Au2In (Cmc21), (100) surface, 6.6 Å film / r2SCAN (remark: doubtful: the cells may differ in a second way, such as a distortion that only some of them made, so their differences needn't come from the stated change) / density of states within about 0.2 eV of the Fermi level: 0.359 states/eV per atom
(110)-oriented SrBiBS$_{4}$ surface (C2/m), 11.2 Å film / HSE12 / calculated band gap: 3.15 eV
Hf6CoZn2 (P-62m), Nb substituting for Hf (13-fold site), 8.33% Nb / r2SCAN / density of states within about 0.4 eV of the Fermi level: 1.046 states/eV per atom
(100)-oriented Na$_{5}$GaGe$_{2}$ surface (P2$_{1}$/m), 11.1 Å film / HISS / calculated band gap: 0.24 eV
(101)-oriented CaTaIr surface (P4/nmm), 11.2 Å film / r2SCAN / mean distance to the nearest neighbour: 2.739 Å / distance between the film's outermost nuclei: 10.44 Å / shortest distance between two atoms: 2.413 Å
(110)-oriented Fe$_{3}$Co$_{2}$Pt$_{4}$Ni surface (Pmm2), 4.3 Å film / MACE-MPA-0 (machine-learned potential) (remark: doubtful) / surface energy: 1.72 J/m2
(101)-oriented Hf$_{8}$Al surface (I4/mmm), 7.8 Å film / LDA / density of states within about 0.2 eV of the Fermi level: 1.137 states/eV per atom
Ni$_{2}$Mo$_{3}$O$_{8}$ (P6$_{3}$mc) / PBEsol+DMFT / largest lasting moment of a d shell in the paramagnet: 1.899 μB / largest instantaneous moment of a d shell: 1.934 μB
RaSr$_{2}$F$_{6}$ (I4/mmm), neutral hydrogen in an interstitial position, 36-atom cell, from the pure elements / rMS-RPBEl (remark: doubtful: it includes the strain energy of another functional's geometry) / formation energy: 2.60 eV
Ga3Al2PAs4 (Cm), (010) surface, 8.0 Å film / WC (remark: doubtful: it includes the strain energy of another functional's geometry) / surface energy: 0.80 J/m2
Cs2HgClBr3 (Immm) / optPBE-vdW / calculated widest gap near the Fermi level: 1.222 eV / calculated gap between filled and empty levels: 1.222 eV
Hf2Ir (I4/mmm), (100) surface, 6.5 Å film / PBEsol / surface energy: 2.60 J/m2
Hf$_{2}$Zr$_{4}$CN$_{5}$ (Pmmm), arsenic-for-nitrogen substitution (site 1 of 3), 1 in 20 / PBEsol / substitution energy: 4.80 eV
Ti$_{3}$Ru$_{8}$Al$_{5}$ (I4mm), tin-for-aluminum substitution (site 1 of 5), 1 in 10 / r2SCAN / density of states within about 0.4 eV of the Fermi level: 0.623 states/eV per atom
hexagonal β-CuCNS, iron-for-copper substitution, 1 in 8 / PBEsol / lattice constant a: 3.759 Å / lattice constant c: 10.85 Å / mean distance from the doped site to its nearest neighbour: 1.865 Å / change in volume per atom: -0.271 %
In5AlN6 (P3m1), neutral Al-on-In antisite (site 4 of 5), 36-atom cell, from the pure elements / LDA (remark: doubtful: it includes the strain energy of another functional's geometry) / formation energy: -2.68 eV
CrMoCN (P3m1), (11-20) surface, 5.6 Å film / PBEsol / density of states within about 0.2 eV of the Fermi level: 0.819 states/eV per atom
1T-niobium(IV) sulfide (P-3m1), carbon-for-sulfur substitution, 2.78% C / vdW-DF3-opt2 (remark: doubtful: the cells may differ in a second way, such as a distortion that only some of them made, so their differences needn't come from the stated change) / density of states within about 0.4 eV of the Fermi level: 0.483 states/eV per atom
Ca$_{2}$PdAu (Cmmm) / r2SCAN / volume: 22.5 Å³/atom
(010)-oriented TaCo surface (Cmcm), 4.1 Å film / AM05 / work function: 3.38 eV
InGa$_{2}$As$_{2}$Sb (I-4m2) / SevenNet-l3i5 (machine-learned potential) / elastic constant C44: 26.26 GPa / Poisson's ratio (Hill average): 0.295 / Vickers hardness (empirical estimate): 3.329 GPa / longitudinal speed of sound in a polycrystal: 3.789 km/s / transverse speed of sound in a polycrystal: 2.044 km/s / elastic Debye temperature: 224.8 K
ThAu$_{2}$Si$_{2}$ (I4/mmm) / PET-OMat-S (machine-learned potential) / formation energy: -0.57 eV/atom
(010)-oriented ordered Sn$_{0.2}$Ge$_{0.8}$Te surface (Cm), 8.4 Å film / rev-vdW-DF2 / calculated smallest direct gap: 0.618 eV
ordered InP$_{0.375}$As$_{0.625}$ (P3m1), neutral arsenic vacancy defect (site 4 of 5), 48-atom cell, from the pure elements / OFR2 (remark: doubtful: it includes the strain energy of another functional's geometry) / formation energy: 2.57 eV